Computed values

- gas-phase dissociative ionization e⁻ + GeMe3(NiPr2) → GeMe2(NiPr2) + CH3⁺ + 2 e⁻: B2GP-PLYP-D3(BJ)//ωB97X-D3(BJ) (remark: not checked against measurements) minimum energy thermochemically required for the reaction at 0 K 12.99 eV